DFT results

- clean TiN(100) surface, reaction [C6H5N]H* + Ru(EtCp)(NC4H4) → [C6H5N]Ru(NC4H4)* + EtCpH (Ru(EtCp)(NC4H4) = (ethylcyclopentadienyl)(pyrrolyl)ruthenium) at a full inhibitor layer of aniline (bound by aniline → C6H6N* + ½ H2; 4.5 per nm²), less one molecule per cell,, surface cell area 1.78 nm²: r²SCAN+rVV10 (remark: not checked against measurements; from a constrained structure, not a true saddle) transition-state energy referenced to the reactants at infinite separation 2.65 eV, reaction barrier from the adsorbed state 3.27 eV
- H-terminated Ru(0001) with one H atom in every fcc hollow, reaction MoOCl4 → MoCl4* + O*, surface cell area 1.01 nm²: r²SCAN+rVV10 Mo–O separation at the saddle point for the bond that breaks 2.90 Å, lower bound on the imaginary frequency of the transition state 34 cm⁻¹
- clean (110) facet of W, reaction HfCpCl3 → Hf(C5H5)Cl2* + Cl* (HfCpCl3 = trichloro(cyclopentadienyl)hafnium) at a full inhibitor layer of butanethiol (bound by BuSH → C4H9S* + ½ H2; 6.1 per nm²), surface cell area 1.48 nm², p = 10 Pa: transition-state theory on r²SCAN+rVV10 (remark: not checked against measurements; from a constrained structure, not a true saddle; its electronic state is in doubt; with estimated vibrations) lg(A/s⁻¹) for the forward reaction of the adsorbed reactant, T = 250 °C 12.2, log10[k(250 °C)/s⁻¹] for the adsorbed precursor state reacting -39.5
- amorphous SiO2 with 4.1 OH per nm², H2O adsorbed on a full inhibitor layer of CF3COOH (bound by CF3COOH + OH* → C2O2F3* + H2O; 3.4 per nm²), 1.45 nm² cell, gas at 10 Pa: transition-state theory on optB88-vdW//r²SCAN+rVV10 (remark: r2SCAN+rVV10 missed its lab check on layers' densities and losses; one patch of a glass that a learned potential made; the slab has a lower form) common logarithm of the fraction of sites occupied by the intact molecule at equilibrium at 250 °C, disregarding reactions -6.6
- amorphous HfO2 with 6.7 OH per nm², reaction [C6H4FN]H* + Hf(NMe2)4 → [C6H4FN]Hf(NMe2)3* + HNMe2 (Hf(NMe2)4 = tetrakis(dimethylamido)hafnium) at a full inhibitor layer of FC6H4NH2 (bound by FC6H4NH2 + OH* → C6H5NF* + H2O; 3.3 per nm²), less one molecule per cell,, 1.19 nm² cell: ωB97M-V//r²SCAN+rVV10 (remark: not checked against measurements; one patch of a glass that a learned potential made) transition-state energy referenced to the reactants at infinite separation -0.26 eV, reaction barrier from the adsorbed state 1.04 eV
- clean (111) facet of Cu, (cyclopentadienyl)tris(dimethylamido)hafnium adsorbed on a full inhibitor layer of (dimethylamino)dimethyl(octyl)silane (bound by SiMe2(nOct)(NMe2) → SiC12H28N* + ½ H2; 1.3 per nm²), surface cell area 1.48 nm²: transition-state theory on rev-vdW-DF2//r²SCAN+rVV10 (remark: not checked against measurements; with estimated vibrations) log10 of the rate coefficient for molecular desorption in s⁻¹ at 150 °C 12.3
- clean (110) facet of Mo, reaction MoF6 → MoF4* + F* + F* at a full inhibitor layer of aniline (bound by aniline → C6H6N* + ½ H2; 2.6 per nm²), surface cell area 1.54 nm²: rev-vdW-DF2//r²SCAN+rVV10 (remark: not checked against measurements; the inhibitors move aside, over an unknown barrier) transition-state energy referenced to the reactants at infinite separation -0.38 eV, final-state energy with products adsorbed, relative to reactants at infinite separation -1.79 eV